{"formula": "4H-silicon carbide", "case": "Hg_Si, 4H polytype, charge -1, spin 1/2, on the hexagonal site of Si, about C1 symmetry, nucleus: C with 3 Si at 1.82 to 1.85 Å and 1 Hg at 2.17 Å, 3.51 Å from the atom with the most spin", "xc": "PBEsol on HSE06 geometries", "isotropic HFCC for ¹³C [MHz]": 12.8, "anisotropic ¹³C HFC A_aniso (A∥ = A_iso + 2A_aniso) [MHz]": 18.1, "spin density integrated over the atom's Voronoi cell [electrons]": 0.184}